First-principles data

compound; symmetry; system; theory; remark; result; experiment
Sr7Pb3N2; I4/mmm; -; r2SCAN meta-GGA; -; total magnetic moment per atom 0.00 μB per atom; -
Ca2MnO4; I41/acd; -; r2SCAN meta-GGA; -; "crystallographic density D_x 4.12 g/cm3; atomization energy per atom 5.50 eV/atom"; Ca2MnO4 (K2NiF4 type, I4/mmm): density = 4.067 g/cm³ (powder, 298 K, from measured lattice constants, X-ray density)
Ca2Bi2Se5; P-3m1; (0001) face; the study of adsorption in HSE06 (starting from r²SCAN+rVV10's structures); -; CO adsorption energy (HSE06) 0.01 eV; -
TaMo7; Immm; (001) face; the study of adsorption in BEEF-vdW (on RPBE's structures); -; BEEF-vdW ensemble standard deviation of the CO adsorption energy 0.21 eV; -
Fe4Ti2O9; Cc; -; r²SCAN+U; -; ΔE_f -2.27 eV/atom; -
Hg2NiTeO6; R-3; -; HSE06 hybrid DFT; -; calculated lowest direct bandgap 1.81 eV; -
NbSi15B8P8; C2; -; r2SCAN meta-GGA; -; atomic volume 15.4 Å^3/atom; -
Ba3PdCd3; Imm2; -; r2SCAN meta-GGA; -; bulk elastic modulus 25 GPa; -
PdIn7Se20; P1; (110) face; r²SCAN+rVV10; -; E_surf 0.21 J/m^2; -
Ag2CdSnS4; Pm; interstitial H atom; the study of a defect in HSE06 (with r²SCAN+rVV10's lattice and size correction); -; E_f(H_i⁺, E_F = E_VBM) from HSE06 referenced to H2(g) 0.02 eV; -
In7RuV8O32; C2/m; -; HSE06 hybrid DFT; -; "crystallographic density D_x 4.70 g/cm3; energy above the convex hull of competing phases 8 meV/atom"; -
MnP-type PdGe; Pnma; -; RPBE; on (011); "areal double-layer capacitance C_dl from DFT-RPBE 16.2 μF/cm²; E_pzc from RPBE -0.24 V"; -